We ran PBE+D3(BJ) on ordered W0.5Mo0.5S2 [P-6m2, hexagonal] (+1% biaxial strain parallel to (0001)) and found that its minimum optical phonon frequency ω_min at the Γ point (imaginary modes negative) is 33.56 1/cm and its average high-frequency dielectric constant is 12.30.
We ran PBE+D3 on ordered In0.25Ga0.75Se [P3m1, trigonal] (remark: doubtful: it includes the strain energy of another functional's geometry) and found that its formation enthalpy is -0.6 eV per atom.